| formula | space group | theory | mean atomic volume [Å³ per atom] |
|---|---|---|---|
| tetragonal GaRhV2 | #139 | GGA-PBEsol | 13.2 |